Computed values

At the LDA level, LaTiPd$_2$ (space group #123) (remark: doubtful: it includes the strain energy of another functional's geometry) shows a formation energy from the elements of -0.56 eV/atom.
According to SCAN+rVV10, Zn$_5$S$_2$Te$_3$ (space group #119) has a formation energy from the elements of -0.61 eV/atom.
According to RPA@r²SCAN, KAuS$_3$ (space group #15) has a formation energy from the elements of -0.55 eV/atom.
At the rVV10 level, LiH$_2$I (space group #59) shows a formation energy from the elements of -0.73 eV/atom.